Calculated properties

Crystal  Space group  System  Theory  Conduction-band deformation potential [eV]
SnGeSeS  Pmc21, No. 26  -  strained cells' levels (r²SCAN, without spin-orbit coupling)  2.1
ordered Ge1.5Si0.5Te3  R3, No. 146  temperature: 600, bands: hse06, carriers: electrons, doping: 19  strained cells' levels (r²SCAN, without spin-orbit coupling)  0.7